DFT results

Calculations on the (0 1 0) face of RhY2Si2 in C2/m, #12 (film 4.2 angstroms in thickness) with r2SCAN+D3(BJ) (remark: doubtful: it includes the strain energy of another functional's geometry) yield an E_surf of 1.90 J m-2.
With MACE-MPA-0 (machine-learned potential), we obtain for the (1 1 0) face of Pt3Mo in Pmmm, #47 (film 4.5 angstroms in thickness) an E_surf of 1.78 J m-2.
With PET-OMat-S (machine-learned potential), we obtain for the (11-20) surface of Ni3CuAl3 in R3m (5.3 Å film) an E_surf of 1.42 J m-2.
Calculations on the (11-20) surface of Hg2Zn2SeTe3 in P3m1 (10.9 Å film) with HSE06 (remark: doubtful: it includes the strain energy of another functional's geometry) yield an E_surf of 0.14 J m-2.
With MACE-MPA-0 (machine-learned potential), we obtain for the (0 1 0) face of Pt2KRbO4 in Amm2, #38 (film 7.1 angstroms in thickness) an E_surf of 0.20 J m-2.
Calculations on the (0 1 0) face of InAg2 in Pnma, #62 (film 8.4 angstroms in thickness) with MACE-MPA-0 (machine-learned potential) yield an E_surf of 0.69 J m-2.
Calculations on the (010) surface of AgHg2InS4 in Cm (6.2 Å film) with GGA-PBEsol yield an E_surf of 0.27 J m-2.
With PET-MAD-S 1.6 (machine-learned potential), we obtain for the (001) surface of BaHfSe3 in Cmcm (5.2 Å film) an E_surf of 0.37 J m-2.
With TM, we obtain for the (1 0 0) face of PdGeBi in C2/m, #12 (film 17.5 angstroms in thickness) (remark: doubtful: it includes the strain energy of another functional's geometry) an E_surf of 0.64 J m-2.
With r2SCAN+D3(BJ)-ATM, we obtain for the (1 0 0) face of Cd2KF5 in Immm, #71 (film 3.5 angstroms in thickness) an E_surf of 0.48 J m-2.
Calculations on the (100) surface of BeZnGe2As4 in I-4 (13.8 Å film) with GGA-PBEsol yield an E_surf of 0.99 J m-2.
Calculations on the (1 0 0) face of Zn4Mg5 in I4/mmm, #139 (film 13.1 angstroms in thickness) with HSE06 (remark: doubtful: it includes the strain energy of another functional's geometry) yield an E_surf of 0.72 J m-2.